DFT results

HSE06 run on tetragonal BeRb3H5 in I4/mcm finished: calculated least direct gap = 4.49 eV, calculated band gap with spin-orbit coupling = 4.46 eV
HSE06 run on triclinic Sn2FeMgO6 in P1 finished: calculated least direct gap = 1.63 eV, calculated band gap with spin-orbit coupling = 1.63 eV
HSE06 run on rhombohedral Sc3TlK2F12 in R-3m finished: calculated least direct gap = 6.52 eV, calculated band gap with spin-orbit coupling = 6.27 eV, calculated least direct gap with spin-orbit coupling = 6.30 eV
r2SCAN+rVV10 run on monoclinic BiRaBS4 in C2/m finished: calculated least direct gap = 2.45 eV, calculated band gap with spin-orbit coupling = 1.97 eV
HSE06 run on orthorhombic UNiTlTe3 in Cmcm finished: calculated least direct gap = 1.22 eV
HSE06 run on triclinic AlCoF6 in P-1 finished: calculated least direct gap = 3.97 eV
HSE06 run on triclinic C34H32N4O8Zn2 in P-1 finished: calculated least direct gap = 4.23 eV, calculated band gap with spin-orbit coupling = 4.21 eV
HSE06 run on tetragonal ZnRb2CsCl5 in I4/mcm finished: calculated least direct gap = 5.76 eV, calculated band gap with spin-orbit coupling = 5.74 eV
HSE06 run on monoclinic MgCuYSe3 in P2_1/m finished: calculated least direct gap = 1.62 eV, calculated band gap with spin-orbit coupling = 1.56 eV
HSE06 run on tetragonal ReCs2Br2Cl4 in I4/mmm finished: calculated least direct gap = 3.06 eV
HSE06 run on triclinic MnHg2CsCl8 in P-1 finished: calculated least direct gap = 2.64 eV, calculated band gap with spin-orbit coupling = 2.55 eV
HSE06 run on triclinic C13H6F5N in P-1 finished: calculated least direct gap = 3.14 eV, calculated band gap with spin-orbit coupling = 3.10 eV